Calculated properties

ωB97M-V//ωB97X-D3(BJ) gives the gas-phase ion-pair formation e⁻ + IrCp(C2Me2) → Ir(C2Me2)⁺ + Cp⁻ + e⁻ (C2Me2: 2-butyne) (remark: not checked against measurements; a ground state's spin is unsure) a thermodynamic threshold energy at 0 K of 10.03 eV.
ωB97M-V//ωB97X-D3(BJ) gives the gas-phase dissociation HfCpF2 → HfCpF + F (remark: not checked against measurements; spin-contaminated) a bond strength (BDE, 0 K) of 6.69 eV.